HfSiC₂ (space group P6₃mc) was studied in PBE, where its hole effective mass mh* harmonically averaged over directions equals 0.420 m_0.